First-principles data

Formula; Case; Theory; Remark; Change in the same atom's Zr 3d binding energy on introducing the defect [eV]
o-Hf₀.₅Zr₀.₅O₂(100) on a-SiO₂; "Zr atom (bonded to 7 O at 2.05 to 2.45 Å; 2.4 Å from the defect's centre; 4.2 Å into the orthorhombic Hf0.5Zr0.5O2 from the interface) at an O vacancy (charge +2; 3.0 Å into the orthorhombic Hf0.5Zr0.5O2 from the interface) in a stack"; r2SCAN ΔSCF on HSE06 geometries; "atoms' shifts narrowly missed their lab check; one small model of the interface; the alloy is an ordered stand-in"; 0.36